With r2SCAN+SOC + Boltzmann transport with a constant relaxation time, we obtain for Mg2Ir5AlB2 (space group P4/mbm) (r2SCAN structure) (remark: the same calculation in r2SCAN missed its lab check on Hall coefficients for a constant mean free path; a component's sign depends on the scattering that is assumed; so anisotropic that a polycrystal's value can lie far from the mean) an ordinary low-field Hall coefficient RH for B ∥ a at 295 K (negative for electrons) of 2.03 ×10⁻¹⁰ m³/C, an ordinary weak-field Hall coefficient at 295 K with the field along the c axis (negative for electron-like carriers) of 6.34 ×10⁻¹⁰ m³/C and a low-field ordinary Hall constant at 295 K, averaged over field directions (positive if hole-like) of 3.47 ×10⁻¹⁰ m³/C.